Computed values

r²SCAN+rVV10 gives a (100)-oriented surface of TiCuGeSi in P4/nmm, no. 129 (9.0 Å thick film) a surface energy of 2.21 J/m². MACE-MPA-0 (machine-learned potential) predicts that the (11-20) surface of Ti4AuGaC2 in P-6m2 (6.1 Å film) has a surface energy of 2.08 J/m². MACE-MPA-0 (machine-learned potential) predicts that a (100)-oriented surface of Ag3SiTe4 in I-42m, no. 121 (15.4 Å thick film) has a surface energy of 0.26 J/m². rigid-ion Morse (force field) predicts that the (100) surface of Sr2SiO4 in P21/m (10.4 Å film) has a surface energy of 0.64 J/m². MS0 gives the (010) surface of CsAsH in C2/m (14.1 Å film) (remark: doubtful: it includes the strain energy of another functional's geometry) a surface energy of 0.37 J/m². r2SCAN meta-GGA predicts that the (001) surface of Ca4PdIn in C2/c (11.2 Å film) has a surface energy of 0.68 J/m². rMS-RPBEl predicts that a (010)-oriented surface of HfTi2SiO8 in Cmm2, no. 35 (9.7 Å thick film) (remark: doubtful: it includes the strain energy of another functional's geometry) has a surface energy of 0.84 J/m². r2SCAN meta-GGA predicts that the (11-20) surface of HfWN in P3m1 (6.2 Å film) has a surface energy of 2.46 J/m².